Simulation summary

Calculations on a pair made of a substitutional Si impurity at the B site and a N vacancy defect in h-BN (at the measured lattice, charge +1, spin 1/2, about C2 symmetry, nucleus: B with 2 N at 1.41 to 1.42 Å, with the most spin, mean of 2 alike) with DD-PBE0 on HSE06 geometries (remark: the sign means little, as η is near 1) yield a ¹¹B nuclear quadrupole coupling eQV_zz/h of 3.36 MHz.